Computed values

an extra K atom in amorphous Ti35Al15N50, relaxed from the largest voids, mean over sites | RPBE on r²SCAN geometries (remark: the same calculation in r2SCAN missed its lab check; a learned potential made the glass; single hops understate the barrier to diffusion) | minimum migration energy for one hop: 1.87 eV | solution energy at the saddle point of the lowest-barrier hop, relative to bulk K: 4.37 eV